Calculated properties

DFT (PBEsol) run on rhombohedral Bi2Se3 [R-3m], Lu substituting for Bi, 1 in 14 (remark: doubtful: it includes the strain energy of another functional's geometry) finished: substitution energy = -3.40 eV
AM05 run on Li3AlGa2O6 [C2/m], lead incorporated on the lithium sublattice (site 2 of 2), 1/12 substitution (remark: doubtful: it includes the strain energy of another functional's geometry) finished: substitution energy = 7.40 eV
DFT (PBEsol) run on K2ScRuO6 [Fm-3m], Ba substituting for K, 1 in 8 (remark: doubtful) finished: substitution energy = -4.02 eV
DFT (PBEsol) run on ScRh2Pt [P4/mmm], zirconium incorporated on the scandium sublattice, 1/8 substitution finished: substitution energy = -0.35 eV
r2SCAN meta-GGA run on In3Ga2N5 [I-4m2], scandium incorporated on the indium sublattice (site 2 of 2), 1/15 substitution finished: substitution energy = -3.51 eV
HSE06 hybrid DFT run on Zr4NbAu3 [P4/mmm], hafnium incorporated on the niobium sublattice, 1/4 substitution finished: substitution energy = -0.19 eV
DFT (PBEsol) run on TaC (tantalum(IV) carbide) [I4/mmm], boron incorporated on the carbon sublattice, -1.6% (001) epitaxial strain, dopant fraction 1/16 (remark: doubtful) finished: substitution energy = 0.26 eV
r2SCAN+D3(BJ)-ATM run on Mg2Hg3Zn2Te7 [P1], In substituting for Zn (site 1 of 2), 1 in 4 (remark: doubtful) finished: substitution energy = 0.87 eV
DFT (PBEsol) run on AgHg2BSe4 [I-4], potassium incorporated on the silver sublattice, 1/4 substitution finished: substitution energy = -0.77 eV
r2SCAN+D3(BJ) run on HfTa2Nb3N6 [P-6m2], Ti substituting for Ta, 1 in 8 finished: substitution energy = -1.21 eV
r2SCAN+D3(BJ)-ATM run on A15 Nb3Au, tungsten incorporated on the niobium sublattice, 1/24 substitution finished: substitution energy = 0.75 eV
MACE-MPA-0 (machine-learned potential) run on Ta2NbB6 [P-31m], Zr substituting for Ta, 1 in 6 finished: substitution energy = -1.33 eV
r2SCAN meta-GGA run on beta-beryllium monoxide, rhodium incorporated on the beryllium sublattice, 1/16 substitution finished: substitution energy = 8.74 eV
HSE06 hybrid DFT run on L12 Ni3Sn, sodium incorporated on the nickel sublattice, 1/24 substitution (remark: doubtful: it includes the strain energy of another functional's geometry) finished: substitution energy = 1.71 eV
PET-OMat-S (machine-learned potential) run on zircon-type ZrSiO4, germanium incorporated on the silicon sublattice, 1/6 substitution finished: substitution energy = 3.72 eV
DFT-LDA run on delafossite silver aluminium oxide [R-3m], rhodium incorporated on the aluminum sublattice, 1/13 substitution (remark: doubtful: it includes the strain energy of another functional's geometry) finished: substitution energy = 5.91 eV
r2SCAN meta-GGA run on Pt3Al [I4/mcm], gold incorporated on the aluminum sublattice, 1/8 substitution finished: substitution energy = 3.77 eV
HSE06 hybrid DFT run on Li2BeSiTe4 [I-4], zinc incorporated on the lithium sublattice (site 1 of 2), 1/8 substitution (remark: doubtful: it includes the strain energy of another functional's geometry) finished: substitution energy = 2.34 eV
HSE06 hybrid DFT run on Ga2Al6N7P [P3m1], lead incorporated on the aluminum sublattice (site 6 of 6), 1/18 substitution (remark: doubtful: it includes the strain energy of another functional's geometry) finished: substitution energy = 5.49 eV
HSE06 hybrid DFT run on MgAl2O4 [Cmcm], As substituting for Al, 1 in 20 finished: substitution energy = 7.37 eV
HSE06 hybrid DFT run on BaSi4O9 [P-6c2], bismuth incorporated on the silicon sublattice (6-fold site), 1/8 substitution (remark: doubtful: it includes the strain energy of another functional's geometry) finished: substitution energy = 6.83 eV
HSE06 hybrid DFT run on WSnS2Te2 [Cm], arsenic incorporated on the tellurium sublattice (9-fold site), 1/12 substitution (remark: doubtful: it includes the strain energy of another functional's geometry) finished: substitution energy = -0.12 eV
r2SCAN meta-GGA run on Sn3Ge7Si2 [Cm], As substituting for Ge (site 3 of 7), 1 in 21 finished: substitution energy = 0.47 eV
r2SCAN+SOC run on Ti3RuPd4 [P4/mmm], gold incorporated on the palladium sublattice (next to 8 Pd, 1 Ru and 5 Ti), 1/16 substitution (remark: doubtful: it includes the strain energy of another functional's geometry) finished: substitution energy = 0.14 eV